Simulation summary

| formula | system | method | remark | change in the ferromagnetic slab's spin moment on coating [μB per molecule] |
|---|---|---|---|---|
| bare (111)-oriented nickel surface | ordered monolayer of the phosphonic acid C11H23O3P (R-PO(OH)2 → RPO3H* + ½ H2, R = undec-10-enyl), 4.81 molecules per nm², 1 per cell | optB88-vdW on rev-vdW-DF2 geometries | not checked against measurements; uncertain by about 0.2 μB | 0.2 |